{"formula": "orthorhombic BiF3", "xc": "AFQMC on the volume (against r2SCAN)", "AFQMC volume correction [%]": -1.2}
{"formula": "LiCaAs", "sg": "Pnma", "xc": "AFQMC on the volume (against r2SCAN)", "AFQMC volume correction [%]": 0.3}